Calculated properties

| Formula | Symmetry | Method | Structural energy difference, ZrBeSi prototype minus this structure [meV atom⁻¹] |
|---|---|---|---|
| ScAgSn | F-43m | r2SCAN | 46 |
| ZrNiSi | F-43m | r2SCAN | 41 |